Simulation summary

amorphous In-Ga oxide (In:Ga = 2:1), O atom (bonded to 1 In and 2 Ga; to 2 In and 2 Ga without the defect; 2.14 Å from the defect) at an O vacancy (charge +2; the missing O was bonded to 2 In and 2 Ga; nearest metals Ga at 2.3 Å, Ga at 2.3 Å, In at 2.4 Å, In at 2.4 Å and In at 3.6 Å) by LAK on r2SCAN geometries (remark: such values missed their lab check; a learned potential made the glass; the sign means little, as η is near 1) -> ¹⁷O NMR quadrupolar coupling parameter C_Q 3.94 MHz
amorphous HfO2 on amorphous SiO2, Hf atom (bonded to 6 O at 2.01 to 2.22 Å; 4.2 Å from the defect's centre; 1.5 Å into the amorphous HfO2 from the interface) at interstitial O (charge -2; 0.3 Å into the amorphous SiO2 from the interface) in a stack by r2SCAN ΔSCF on HSE06 geometries (remark: atoms' shifts narrowly missed their lab check; one small model of the interface; includes a wider rearrangement of the stack; atoms move off their sites; the frozen core made Hf's shifts 21% too large in test molecules) -> Hf 4f core-level shift with respect to the mean binding energy in the interior of a-HfO2 without the defect -0.48 eV
a single Co adatom on Pt(111) with a quarter monolayer of C by RPBE (remark: not checked against measurements; the added element's arrangement is assumed) -> hopping diffusion barrier E_hop along the lowest-barrier direction 0.646 eV
aqueous-phase scission of the silicon–oxygen bond in SiF3-OSiH3 (a molecular model for SiO2) by the HF2⁻ ion, 4 further explicit waters, etchant at 1 mol/L, associative path by ωB97M-V/C-PCM//B3LYP-D4 (remark: this method missed its lab check; the change with temperature is unreliable) -> log10 k (Eyring, per bond, k in s⁻¹, 80 °C, 1 M etchant) 7.1
ZrSiO4 in No. 141, complex of an O vacancy and P substituting for Si, charge 0, spin 1/2, about Cs symmetry, nucleus: P with 3 O at 1.60 to 1.63 Å, part of the defect, 3.08 Å from the atom with the most spin by PBEsol on HSE06 geometries -> spin-up minus spin-down electron count in the atom's Voronoi cell 0.104 electrons
zinc blende AlAs in No. 216, H interstitial, net spin 1 μB at charge 0 and 0 μB at charge -1 by hybrid DFT (HSE06) (remark: one charge is never the lowest (negative U)) -> mass-weighted lattice relaxation ΔQ between the 0 and -1 charge states 3.85 amu^½ Å, maximum displacement of any atom between the q = 0 and q = -1 geometries 0.47 angstrom
inward transport of fluorine atoms at the (110)-oriented niobium surface, 1.6 F atoms/nm², from its most stable site on the surface to that up to 2.15 Å deep by r2SCAN+rVV10 on rescaled rev-vdW-DF2 geometries (remark: not checked against measurements) -> E_a (overall, without ZPE) 3.84 eV
Ni3Al in No. 221, L12 structure, in tension along [111], other stresses relaxed by DFT (PBEsol) (remark: past the first instability in PBEsol) -> dilatation at 27.5% applied strain in tension 20.3 %, dilatation at 30% applied strain in tension 22.3 %